crystal, space group, case, theory, remark, result
Rb3Na2Br5, "I4/mmm, #139", +1.5% biaxial strain parallel to (001), PET-MAD-S 1.6+D3(BJ) (machine-learned potential), -, elastic strain energy 2.025 meV/atom; mean biaxial stress (tension positive) 0.592 GPa
InAlP2, "P-4m2, #115", under uniaxial strain of +0.5% in the [001] direction, PBEsol, -, "elastic strain energy 0.116 meV/atom; uniaxial stress (+ tensile, − compressive) 0.336 GPa"
strontium cerium oxide, "P3m1, #156", -4.5% biaxial strain parallel to (0001), PBE, -, elastic strain energy 51.84 meV/atom; mean biaxial stress (tension positive) -12.26 GPa
HfTiVN3, "P3m1, #156", +1.6% biaxial strain parallel to (10-10), r2SCAN, doubtful, elastic strain energy 8.369 meV/atom
orthorhombic strontium tin oxide, "Pnma, #62", "uniaxial ε_[010] = +2%, ε_⊥ = 0", MACE-MPA-0 (machine-learned potential), -, "elastic strain energy 3.895 meV/atom; uniaxial stress (+ tensile, − compressive) 4.420 GPa"
FeAs4, "C2/c, #15", +4.5% biaxial strain parallel to (100), PBEsol, -, elastic strain energy 46.30 meV/atom; mean biaxial stress (tension positive) 8.555 GPa
Ta2NbW3, "Cmmm, #65", +1% biaxial strain parallel to (001), PET-OMAD-S (machine-learned potential), -, elastic strain energy 2.612 meV/atom; mean biaxial stress (tension positive) 2.541 GPa
rutile titania, "P42/mnm, #136", "+3% (110) biaxial strain, out-of-plane dimension fixed", PET-MAD-S 1.6 (machine-learned potential), -, elastic strain energy 33.09 meV/atom; mean biaxial stress (tension positive) 16.02 GPa
SnGeSe4, "P2/m, #10", "uniaxial ε_[001] = +2%, ε_⊥ = 0", PBE+D3(BJ), -, "elastic strain energy 3.053 meV/atom; uniaxial stress (+ tensile, − compressive) 2.109 GPa"
WMoS3Te, "P3m1, #156", "-4.5% (0001) biaxial strain, out-of-plane dimension fixed", LDA, -, elastic strain energy 74.25 meV/atom; mean biaxial stress (tension positive) -15.42 GPa
In3GaSe3S, P3m1, +1.2% biaxial strain in the (0001) plane, vdW-DF-cx, -, elastic strain energy 1.946 meV/atom; mean biaxial stress (tension positive) 0.908 GPa
Ag6InSn, "P4/mmm, #123", -3% biaxial strain parallel to (001), MACE-MPA-0 (machine-learned potential), -, elastic strain energy 7.066 meV/atom; mean biaxial stress (tension positive) -2.177 GPa
orthorhombic perovskite strontium zirconium oxide, "Pnma, #62", "+2.25% (001) biaxial strain, out-of-plane dimension fixed", SevenNet-l3i5+D3(BJ) (machine-learned potential), -, elastic strain energy 14.83 meV/atom; mean biaxial stress (tension positive) 7.189 GPa
Pb3CdSn2S6, "Cmmm, #65", +1.5% biaxial strain parallel to (100), PBEsol, -, elastic strain energy 4.777 meV/atom; mean biaxial stress (tension positive) 2.114 GPa
H2NiSO5, C2/c, "+2% uniaxial strain along [001], other dimensions held", SevenNet-0 (machine-learned potential), -, "elastic strain energy 1.233 meV/atom; uniaxial stress (+ tensile, − compressive) 1.970 GPa"
cobalt dichloride, -, "sheet, uniaxial Δa/a_0 = +2%, with a the shortest lattice vector", SevenNet-0 (machine-learned potential), -, elastic strain energy 1.602 meV/atom; uniaxial membrane stress (negative in compression) 0.708 N/m
MnCoC2O6, "R-3, #148", "-2.25% (0001) biaxial strain, out-of-plane dimension fixed", PET-OMat-S (machine-learned potential), -, elastic strain energy 10.28 meV/atom; mean biaxial stress (tension positive) -7.596 GPa
AlInGa4As6, "Cm, #8", "+3.6% (001) biaxial strain, out-of-plane dimension fixed", PBEsol, -, elastic strain energy 28.88 meV/atom; mean biaxial stress (tension positive) 4.979 GPa
L12 FeNi3, "Pm-3m, #221", +1% biaxial strain parallel to (001), CHGNet 0.3.0 (machine-learned potential), -, elastic strain energy 0.657 meV/atom; mean biaxial stress (tension positive) 0.857 GPa
KH2PO3Te, Cm, -1.2% uniaxial strain along [010], PET-MAD-S 1.6 (machine-learned potential), -, "elastic strain energy 0.306 meV/atom; uniaxial stress (+ tensile, − compressive) -0.481 GPa"
ScIn7N8, "C2/m, #12", under uniaxial strain of -3% in the [001] direction, GFN1-xTB (tight binding), -, "elastic strain energy 7.710 meV/atom; uniaxial stress (+ tensile, − compressive) -7.520 GPa"
Tl4PbTe3, "I4/mcm, #140", +0.75% biaxial strain parallel to (001), r2SCAN, -, elastic strain energy 0.615 meV/atom; mean biaxial stress (tension positive) 0.399 GPa
Fe2S3, R-3c, -0.8% biaxial strain in the (0001) plane, CHGNet 0.3.0 (machine-learned potential), doubtful: it relaxed to a cell whose proportions differ from the given one's by over 8%, elastic strain energy 0.894 meV/atom; mean biaxial stress (tension positive) -1.293 GPa
CrW3C2N2, "Fmm2, #42", "+2.4% (001) biaxial strain, out-of-plane dimension fixed", SevenNet-0 (machine-learned potential), -, elastic strain energy 25.50 meV/atom; mean biaxial stress (tension positive) 16.21 GPa
Fe5Co4Ni, "Cmmm, #65", +0.8% biaxial strain parallel to (001), EAM (force field), -, elastic strain energy 0.509 meV/atom; mean biaxial stress (tension positive) 0.899 GPa
TiNbVN3, "Imm2, #44", [100]–[001] shear strain: +2.25%, PET-OMat-S (machine-learned potential), -, elastic strain energy 2.865 meV/atom; shear stress τ 4.030 GPa
Li2PtGa, "F-43m, #216", -3% biaxial strain parallel to (110), SevenNet-l3i5 (machine-learned potential), -, elastic strain energy 13.04 meV/atom; mean biaxial stress (tension positive) -5.439 GPa
strontium magnesium tungstate, "I4/m, #87", -3.6% biaxial strain parallel to (001), PBE, -, elastic strain energy 25.42 meV/atom; mean biaxial stress (tension positive) -9.047 GPa
SnGeSi14, "P-42m, #111", under uniaxial strain of +4.5% in the [001] direction, r2SCAN, -, "elastic strain energy 17.04 meV/atom; uniaxial stress (+ tensile, − compressive) 5.904 GPa"
zinc-blende CdS, F-43m, +3% shear strain between [001] and [110], PW91, -, elastic strain energy 1.894 meV/atom; shear stress τ 0.780 GPa
Cd4SSeTe2, Pm, -0.5% uniaxial strain along [010], Stillinger-Weber (force field), -, "elastic strain energy 0.157 meV/atom; uniaxial stress (+ tensile, − compressive) -0.320 GPa"
Au2CuSn3, "C2/m, #12", under uniaxial strain of +2% in the [010] direction, PBEsol, doubtful, elastic strain energy 0.806 meV/atom